DFT results

Sc3Co2Pd in P4/mmm, Al substitutional on Co (Al_Co), 1 of 8 replaced; r2SCAN (remark: doubtful); total spin moment ms of the cell 3.363 μB
zinc blende beryllium monosulfide, Bi substitutional on Be (Bi_Be), Bi doping level: 12.5%; BEEF-vdW (remark: doubtful); total spin moment ms of the cell 0.376 μB; largest on-site spin moment 0.083 μB